* indium at the (20-21)[1-210] symmetric tilt grain boundary in hcp ruthenium, areal solute density 1/0.72 nm⁻²: RPBE (remark: the same calculation in r2SCAN missed its lab check) segregation energy at the preferred site with respect to the substitutional position in bulk Ru (negative = exothermic) -1.08 eV